First-principles data

r²SCAN+rVV10 predicts that the ligand transfer F* + BCl3 → Cl* + BFCl2, which hands Cl to a top Sn atom (originally bonded to 6 F; already with 1 Cl in place of as many F) on SnF4(001) (1.65 nm² cell) has a r(Cl-Sn) at the TS, bond formed of 2.50 Å, a r(B-F) at the TS, bond formed of 1.44 Å, an interatomic B-Cl distance in the activated complex (bond cleaved by the reaction) of 2.44 Å and a ν_imag of the transition state (lower bound) of 127 cm-1.